Crystal & Symmetry & Theory & Cell volume per atom [Å³ per atom] \\
\hline
Ti$_2$GeO$_6$ & P4$_2$/mnm & r²SCAN+rVV10 & 10.0 \\